First-principles data

According to r2SCAN+rVV10, Ba2RaBr6 (Immm) has a net moment of 0.00 μB/atom.
At the r2SCAN+rVV10 level, SnNi2F6 (P-31m) shows a net moment of 0.00 μB/atom.
At the r2SCAN level, U3B2N3 (Cmmm) (remark: the magnetic order is undecided) shows a net moment of 0.00 μB/atom.
According to r2SCAN, Ga3O3(PO4) (R3m) has a net moment of 0.00 μB/atom.
According to r2SCAN+D4, NbS2Cl2 (C2/m) has a net moment of 0.00 μB/atom.
According to r2SCAN+U, Li9Fe5F20 (C2) (remark: the magnetic order is undecided) has a net moment of 0.32 μB/atom.
At the r2SCAN level, BeB2O4 (Cmc21) shows a net moment of 0.00 μB/atom.
At the r2SCAN+rVV10 level, NaOH (Ama2) shows a net moment of 0.00 μB/atom.
According to r2SCAN0, WLiCsO4 (I-4) has a net moment of 0.00 μB/atom.
According to r2SCAN, PdSbTe (P213) has a net moment of 0.00 μB/atom.
At the r2SCAN+rVV10 level, TcO4Se (P2_1/m) shows a net moment of 0.00 μB/atom.
According to PBE, Cs2GeF6 (P6_3mc) has a net moment of 0.00 μB/atom.
According to PBE, YFe4Ge2 (Pnnm) has a net moment of 0.00 μB/atom.
According to r2SCAN, Nb6Zr3Mg (P4mm) has a net moment of 0.00 μB/atom.
According to r2SCAN+rVV10, SnBiBaRbTe4Se (Cmc2_1) has a net moment of 0.00 μB/atom.
At the r2SCAN+U level, CrMgRb2F6 (Cmc2_1) (remark: the magnetic order is undecided) shows a net moment of 0.40 μB/atom.